DFT results

| Crystal | Space group | System | Method | Remark | Result |
|---|---|---|---|---|---|
| α-Al2O3 | R-3c | Cu on Al's site, in its lowest form at each charge | HSE06 | not checked against measurements | algebraically smallest eigenvalue of P$_{ij}$, the elastic dipole tensor, in the -2 charge state with E$_{F}$ at the valence-band edge (positive if the crystal expands) 2.6 eV; median eigenvalue of P$_{ij}$ for q = -2 and E$_{F}$ = E$_{v}$ (positive = lattice expansion) 22.3 eV; P$_{1}$ in the -2 charge state for E$_{F}$ = E$_{v}$ (elastic dipole principal values ordered P$_{1}$ ≥ P$_{2}$ ≥ P$_{3}$, positive for dilatation of the crystal) 22.3 eV |
| SiCl$_{4}$* → SiCl$_{3}$* + Cl* on the Si-terminated tetragonal WSi$_{2}$(112) surface | - | - | rev-vdW-DF2 | not checked against measurements | reaction energy relative to isolated adsorbed species, without coadsorbate interactions -1.52 eV |
| the gas-phase ion-pair formation e⁻ + EtCpH → C7H9⁺ (SMILES C[CH]C1=CC=CC1) + H⁻ + e⁻ | - | parent molecule: 1-ethylcyclopentadiene | ωB97M-V//ωB97X-D3(BJ) | not checked against measurements | reaction threshold energy from thermochemistry at 0 K 9.11 eV |
| Cu solutes at the symmetric Σ7 (21$\bar{3}$0)[0001] tilt boundary in hcp Ru | - | Ru-site substitution, solute areal density 1.64 nm⁻² | r2SCAN + Landauer transport | this method missed its lab check on pure metals' clean boundaries; may not be converged | solute-induced increase in specific grain boundary resistance 0.039 fΩ m²; RA 0.615 fΩ m²; electron reflection coefficient R (mean) 47.4 %; area-normalised Landauer conductance, G/A 0.7713 ×10¹⁵ S/m² |